gaseous MoOCl4, name: tetrachlorooxomolybdenum by ωB97M-V//ωB97X-D3(BJ) (remark: not checked against measurements) -> IP_vert 11.12 eV, IE_ad 10.19 eV, VEA 4.35 eV, adiabatic electron affinity 4.64 eV, vertical detachment energy (VDE) of the anion 4.80 eV
gaseous MnCl(CO)3, name: tricarbonylchloromanganese by ωB97M-V//ωB97X-D3(BJ) (remark: not checked against measurements; the double hybrid and the other functionals disagree) -> IP_vert 9.24 eV, vertical detachment energy (VDE) of the anion 2.21 eV
gaseous SiF, name: fluorosilylidyne radical by CCSD(T)//ωB97X-D3(BJ) (remark: not checked against measurements) -> IP_vert 7.47 eV, VEA 0.76 eV, vertical detachment energy (VDE) of the anion 0.91 eV
gaseous InH3(C2H4), name: (ethylene)trihydridoindium by r2SCAN-D4//ωB97X-D3(BJ) (remark: not checked against measurements) -> IP_vert 9.71 eV, adiabatic ionization energy (rearranged cation) 7.28 eV, adiabatic electron affinity 0.68 eV, vertical detachment energy (VDE) of the anion 1.83 eV
gaseous AlCl(NHMe), name: chloro(methylamido)aluminium by B2GP-PLYP-D3(BJ)//ωB97X-D3(BJ) (remark: not checked against measurements) -> IP_vert 8.15 eV, IE_ad 7.15 eV, VEA 1.15 eV, adiabatic electron affinity 1.62 eV, vertical detachment energy (VDE) of the anion 2.09 eV
gaseous HfCp2, name: bis(cyclopentadienyl)hafnium by PBE0-D3(BJ)//ωB97X-D3(BJ) (remark: not checked against measurements; a ground state's spin is unsure) -> IP_vert 5.50 eV, IE_ad 5.31 eV, VEA 0.23 eV
gaseous Ir(SiH3), name: (silyl)iridium by ωB97M-V//ωB97X-D3(BJ) (remark: not checked against measurements) -> IP_vert 8.62 eV, adiabatic ionization energy (rearranged cation) 7.09 eV, VEA 1.61 eV, adiabatic electron affinity 1.77 eV, vertical detachment energy (VDE) of the anion 1.86 eV
gaseous Mo(PH3), name: (phosphine)molybdenum by r2SCAN-D4//ωB97X-D3(BJ) (remark: not checked against measurements; a species has a lower, rearranged form) -> IP_vert 5.84 eV, IE_ad 5.76 eV, VEA 0.19 eV
gaseous VI3, name: vanadium triiodide by CCSD(T)//ωB97X-D3(BJ) (remark: not checked against measurements; a large triples correction) -> IP_vert 8.13 eV, IE_ad 8.09 eV
gaseous IrBr(CO), name: bromo(carbonyl)iridium by ωB97M-V//ωB97X-D3(BJ) (remark: not checked against measurements) -> IP_vert 9.35 eV, IE_ad 9.04 eV, VEA 3.05 eV, adiabatic electron affinity 3.19 eV, vertical detachment energy (VDE) of the anion 3.33 eV
gaseous Ti(allyl)Cl3, name: (allyl)trichlorotitanium by B2GP-PLYP-D3(BJ)//ωB97X-D3(BJ) (remark: not checked against measurements) -> IP_vert 9.12 eV, adiabatic ionization energy (rearranged cation) 8.90 eV, VEA 1.76 eV, adiabatic electron affinity 2.21 eV, vertical detachment energy (VDE) of the anion 2.54 eV
gaseous SiCl(NHMe), name: chloro(methylamido)silicon by B2GP-PLYP-D3(BJ)//ωB97X-D3(BJ) (remark: not checked against measurements) -> IP_vert 9.24 eV, IE_ad 8.65 eV, adiabatic electron affinity 0.14 eV, vertical detachment energy (VDE) of the anion 1.09 eV